When RuRhPt [Pmmn, no. 59] is calculated with r2SCAN meta-GGA, the average imaginary part of the interband relative permittivity (800–2500 nm) is 112.

When Mg2Ta2VO8 [C2/c, no. 15] is calculated with r2SCAN+U shifted to the HSE06 gap, the theoretical onset energy in excess of the band gap Eg is 0.10 eV, the direct-transition absorption onset at α = 10 × 10⁴ cm⁻¹ is 2.96 eV, the α_dir(589 nm) is 0.00 per μm and the theoretical maximum power conversion efficiency of a 0.5 μm thick solar cell from direct absorption is 9.5 %.

We ran r2SCAN+U on Ca2MnAsO6 [P21/m] and found that its compression modulus is 163 GPa.

We ran r2SCAN meta-GGA on HfZr3Sn2 [P-4m2, no. 115] and found that its DOS at the Fermi level (SOC included) is 0.66 per eV per atom.

We ran r2SCAN meta-GGA on Y6SiAs2Se3 [C2/m, no. 12] and found that its compression modulus is 78 GPa.

We ran r2SCAN+U on Ag2CuMnF8 [I-4m2] and found that its mass density is 5.05 g cm⁻³.

We ran r2SCAN+rVV10 on C5H13KN2O9P2 [P-1] and found that its in-plane electron effective mass is 2.0 mₑ, its n-type DOS effective mass is 3.4 mₑ, its conduction band effective density of states Nc at 300 K is 1.6e+20 cm⁻³, its energy separation to the next conduction band is 0.62 eV, its hole mass is 7.3 mₑ and its in-plane mh* is 5.3 mₑ.

When LiZn2Mn3O8 [C2/m, no. 12] is calculated with r2SCAN+U, the n-type DOS effective mass is 0.47 mₑ, the conduction band effective density of states Nc at 300 K is 8.2e+18 cm⁻³, the spacing of the two lowest conduction bands in the spin channel of the CBM is 0.07 eV, the absolute energy difference between the majority- and minority-spin conduction band edges is 0.86 eV, the hole mass is 1.9 mₑ and the hole density-of-states effective mass is 1.3 mₑ.

We ran r2SCAN meta-GGA on La2Pd4InSb3 [P-4m2, no. 115] and found that its CIE L* is 74, its color coordinate a* is -1, its CIELAB b* is 7 and its metric chroma C*ab is 7.

We ran r2SCAN meta-GGA on Sc2MgRh4Al [P4/mmm, no. 123] and found that its absorptive part of the interband relative permittivity at 3 eV is 9.8 and its absorptive part of the interband relative permittivity at 5 eV is 12.

When Ca3Mn2Cu2As4 [P-3m1, no. 164] is calculated with r2SCAN meta-GGA, the atomic volume is 21 A^3/atom.

When Cu2ScSb2O4Se2 [I4/mmm, no. 139] is calculated with r2SCAN+rVV10, the average Cu Bader charge is 0.40 e, the average Sc Bader charge is 2.15 e, the average Sb Bader charge is 1.88 e, the average O Bader charge is -1.33 e and the average Se Bader charge is -0.68 e.